DFT results

SnGeSi₆ in Pmm2 (external pressure of 3 GPa) was studied in MS2, where its volume equals 21 Å³/atom.

Within DD-PBE0, La₄N₂S₃ in C2/c (uniaxial strain ε = -3% along [010]) is found to have a computed band gap of 2.8 eV.

PdTe in R3m was studied in HSE06 hybrid DFT (remark: without LO-TO splitting), where its highest zone-center phonon equals 193 cm-1.

Within r2SCAN+rVV10, h-BN in P6₃/mmc (remark: doubtful) is found to have a lattice thermal conductivity along the c axis at 300 K of 6.047 W/(m K). When it is measured, the thermal conductivity is 1.7 W/(m K) (hexagonal, polycrystal, along c, 298 K, pyrolytic BN, textured).

YScO₃ in Imma was studied in r2SCAN meta-GGA (remark: without LO-TO splitting), where its highest zone-center phonon equals 704 cm-1.

NaRb2TlF6 in R-3 (-2.25% biaxial strain in the (0001) plane) was studied in PET-OMAD-S (machine-learned potential), where its volume equals 17 Å³/atom.

Within DFT (PBEsol), Li4AgCl5 in R3m (+1% uniaxial strain along [1-100]) (remark: without LO-TO splitting) is found to have a highest zone-center phonon of 416 cm-1.

ScAgSn in P-6m2 was studied in DFT (PBEsol), where its formation energy equals -0.5 eV/atom.